First-principles data

| crystal | space group | functional | bulk modulus [GPa] |
|---|---|---|---|
| Ge2 Si4 Ti2 V1 | #21 | MACE-MPA-0 (machine-learned potential) | 157 |